Calculations on a Zn atom (bonded to 4 O; 2.42 Å from the defect) (the lower in coupling of 2 such) at an O vacancy holding two H (charge +2; as one H on metal and a hydroxyl; the missing O was bonded to 2 Ga and 1 Zn; nearest metals Ga at 1.8 Å, Zn at 1.9 Å, Ga at 2.4 Å, In at 2.8 Å and Zn at 3.6 Å) in melt-quenched amorphous InGaZnO4 (quench rate 270 K/ps) with DFT-r2SCAN (remark: such values missed their lab check; a learned potential made the glass; includes a lasting rearrangement of the glass) yield a quadrupole coupling C_Q of ⁶⁷Zn of -14.3 MHz and a field-gradient asymmetry η of 0.75.